## a-InGaZnO4 obtained at a quenching rate of 270 K ps⁻¹, O atom (bonded to 1 Ga and 2 Zn; 3.66 Å from the defect) at interstitial H (charge +1; as a hydroxyl; nearest metals Zn at 2.6 Å, In at 2.6 Å, In at 2.7 Å, Ga at 3.4 Å and Ga at 3.4 Å)
r2SCAN results
remark: not checked against measurements; a learned potential made the glass; without the cell's charged background, about 0.2 eV higher per unit of positive charge; with the core hole its sign may differ
initial-state contribution to the O 1s binding energy shift from the average over O atoms in the defect-free film: 0.08 eV
initial-state oxygen 1s core-electron binding energy minus that of the same atom without the defect: 0.33 eV

## amorphous In-Ga-Zn oxide (In:Ga:Zn = 1:3:6), O atom (bonded to 2 Ga and 2 Zn; 3.15 Å from the defect) at an O vacancy holding one H (charge -1; as H on metal; the missing O was bonded to 1 Ga and 2 Zn; nearest metals Ga at 1.5 Å, Zn at 1.7 Å, Zn at 1.8 Å, Zn at 2.7 Å and Ga at 3.3 Å)
r2SCAN results
remark: not checked against measurements; a learned potential made the glass; metals trap two of the electrons, and in HSE06 such forms are almost never as stable as charge +1; without the cell's charged background, about 0.2 eV higher per unit of positive charge; with the core hole its sign may differ
initial-state contribution to the O 1s binding energy shift from the average over O atoms in the defect-free film: 0.52 eV
initial-state oxygen 1s core-electron binding energy minus that of the same atom without the defect: -0.05 eV

## amorphous In-Ga-Zn oxide (In:Ga:Zn = 5:1:6), O atom (bonded to 1 In and 3 Zn; 2.66 Å from the defect) at an O vacancy (charge 0; the missing O was bonded to 1 In and 3 Zn; nearest metals In at 1.5 Å, Zn at 1.5 Å, Zn at 2.4 Å, Zn at 2.9 Å and In at 3.5 Å)
r2SCAN results
remark: not checked against measurements; a learned potential made the glass; it may ionize in a larger cell; with the core hole its sign may differ
initial-state contribution to the O 1s binding energy shift from the average over O atoms in the defect-free film: 0.36 eV
initial-state oxygen 1s core-electron binding energy minus that of the same atom without the defect: 0.42 eV